Simulation summary

tetragonal HfZr<sub>2</sub>SiO<sub>8</sub> in I-4, neutral oxygen self-interstitial (O<sub>i</sub>), 24-atom cell, from the pure elements / GGA-PBEsol / formation energy 2.06 eV
trigonal ordered Mg<sub>0.5</sub>Cd<sub>0.25</sub>Zn<sub>0.25</sub>O in P3m1, neutral vacant cadmium site (Va<sub>Cd</sub>), 32-atom cell, from the pure elements / r²SCAN (remark: doubtful: it includes the strain energy of another functional's geometry) / formation energy 5.11 eV